{"compound": "the reaction CF* → C* + F* on Ru(0001) precovered with 3.9 C per nm²", "system": "1.02 nm² cell", "method": "optB88-vdW//rev-vdW-DF2", "remark": "not checked against measurements; the layer rearranges into a higher form than its reference, and a lower one may exist; the search may have missed a lower arrangement of the layer", "reaction energy relative to isolated adsorbed species, without coadsorbate interactions [eV]": 0.28}
{"compound": "elementary step (CH3)3CNH* → CH3C(CH3)NH* + CH3* on HfN(100) with mixed Hf/N termination", "method": "optB88-vdW//rev-vdW-DF2", "remark": "not checked against measurements", "reaction energy relative to isolated adsorbed species, without coadsorbate interactions [eV]": -0.11}
{"compound": "CH3CH2CH2CH(ads) → CH3CH2CH2C(ads) + H(ads) on RuAl(110) with mixed Al/Ru termination", "method": "optB88-vdW//rev-vdW-DF2", "remark": "not checked against measurements", "reaction energy relative to isolated adsorbed species, without coadsorbate interactions [eV]": -0.76}
{"compound": "reaction Al(CH3CH(CH2)CH3)2(hfac)* → Al(CH3CH(CH2)CH3)2* + hfac* on Al/Cu-terminated η2-CuAl(001) (axes b < c < a)", "system": "hfac: hexafluoroacetylacetonate", "method": "rev-vdW-DF2", "remark": "this method puts whole depositions too far uphill", "reaction energy relative to isolated adsorbed species, without coadsorbate interactions [eV]": 0.71}
{"compound": "the reaction AlH(CH3)2* → AlH(CH3)* + CH3* on Al/Rh-terminated RhAl(110) precovered with 15.8 Rh per nm²", "system": "1.01 nm² cell", "method": "r2SCAN+rVV10//rev-vdW-DF2", "remark": "this method puts whole depositions too far uphill; a bond is so stretched that an adsorbate may be little more than its pieces; a pose with a barely broken bond is lower; an adsorbed state may be short-lived; it may split as it lands", "reaction energy relative to isolated adsorbed species, without coadsorbate interactions [eV]": -0.54}
{"compound": "FSG dielectric (SiOF) with [F] = 7 at.% (Si36F8O68)", "system": "reaction Si-F + H2S → Si-SH + HF of one molecule with one Si-F bond, one site selected for low TS energy, d(Si–F) = 1.58 Å, attacked Si with 1 F and 3 O neighbors, leaving F with 1 Si", "method": "r2SCAN+rVV10", "remark": "this method missed its lab check on reaction energies; the glass is a bond-switching model", "E(reacted glass) + E(gas-phase by-product) − E(pristine glass) − E(gas-phase reactant) [eV]": 0.84}
{"compound": "a-Si2N2O (1.7 NH2 nm⁻², 3.4 OH nm⁻², 3.4 NH nm⁻²)", "system": "etch step (*N)(*O)2Si(NH2) + HF(g) + HF(g) → (*N)(*O)SiF(NH2) + *OH + HF(g) (HF breaking the Si-O back bond, with a second HF as the proton's relay), central Si with r(Si–O) = 1.63, 1.64 Å and r(Si–N) = 1.71, 1.72 Å before reaction, scissile bond 1.63 Å, A_cell = 1.18 nm²", "method": "HSE06-D3(BJ)//r2SCAN+rVV10", "remark": "not checked against measurements; its edge-sharing tetrahedra may be unusually reactive; one patch of a glass that a learned potential made; one site of one small amorphous model; the surface is metastable, as it has a lower form", "ΔE (separated reactants → separated products) [eV]": -0.29, "E(adsorbed products) − E(separated reactants) [eV]": -0.94}
{"compound": "surface reaction CH3CH2OH(ads) → CH2CH2OH(ads) + H(ads) on Cp-covered Mo(110) (2.3 Cp nm⁻²)", "system": "surface cell area 1.75 nm²", "method": "optB88-vdW//rev-vdW-DF2", "remark": "not checked against measurements", "reaction energy relative to isolated adsorbed species, without coadsorbate interactions [eV]": -0.23}
{"compound": "the reaction cyclo[C(O)CCHCHCHCH]* → cyclo[CCCHCHCHCH]* + O* on Ir(100)", "method": "r2SCAN+rVV10//rev-vdW-DF2", "remark": "not checked against measurements", "reaction energy relative to isolated adsorbed species, without coadsorbate interactions [eV]": -0.41}
{"compound": "*CH3OH → *CH2OH + *H on CH2CHCH2*-precovered Rh(211), 2.8 CH2CHCH2* nm⁻²", "system": "surface cell area 1.07 nm²", "method": "r2SCAN+rVV10//rev-vdW-DF2", "remark": "not checked against measurements; the slab's lower magnetic state isn't used", "reaction energy relative to isolated adsorbed species, without coadsorbate interactions [eV]": -0.13}
{"compound": "reaction AlH(iPr-amd)* → Al(iPr-amd)* + H* on Al-terminated NiAl(100)", "system": "iPr-amd: N,N'-diisopropylacetamidinate", "method": "optB88-vdW//rev-vdW-DF2", "remark": "this method puts whole depositions too far uphill", "reaction energy relative to isolated adsorbed species, without coadsorbate interactions [eV]": 0.09}
{"compound": "(110)-oriented germanium in which every top surface atom carries one H atom", "system": "etch step (*Ge)(*GeH)GeF2 + F2(g) → (*GeH)GeF3 + *GeF (F2 breaking the Ge-Ge back bond; once the site has reacted with 1 HF), 1.36 nm² surface cell", "method": "RPBE//r2SCAN+rVV10", "remark": "not checked against measurements", "reaction energy ΔE_r (product relative to isolated reactants) [eV]": -6.26}
{"compound": "surface reaction CH2CH(a) → CH2(a) + CH(a) on (Sc,Si)-terminated ScSi(010) in the c < a < b axis convention", "method": "optB88-vdW//rev-vdW-DF2", "remark": "not checked against measurements", "reaction energy relative to isolated adsorbed species, without coadsorbate interactions [eV]": 0.57}
{"compound": "otherwise clean Si(001)-2×1", "system": "reaction SbH2* → SbH* + H* (decomposition of an adsorbed fragment; the group's H moves to a surface Si atom that is three or more bonds from its site, and its Sb atom bonds to a surface Si atom that is bonded to its site) at the two atoms of one dimer (Si-SbH2 and Si-H), 2.36 nm² cell", "method": "rev-vdW-DF2//r2SCAN+rVV10", "remark": "not checked against measurements; a bare dimer is flat rather than buckled in some state", "reaction energy, E(products) − E(reactants) [eV]": -0.11, "ΔE_r to the product at the lowest-energy site found [eV]": -1.23}
{"compound": "reaction Al(CH3CH(CH2)CH3)* + H* → Al* + CH3CH(CH3)CH3* on Al/Cu-terminated θ-CuAl2(101)", "method": "RPBE//rev-vdW-DF2", "remark": "this method puts whole depositions too far uphill", "reaction energy relative to isolated adsorbed species, without coadsorbate interactions [eV]": -0.18}
{"compound": "the reaction AlF* → Al* + F* on Al-terminated Ni2Al3(10-11)", "method": "optB88-vdW//rev-vdW-DF2", "remark": "this method puts whole depositions too far uphill", "reaction energy relative to isolated adsorbed species, without coadsorbate interactions [eV]": -0.23}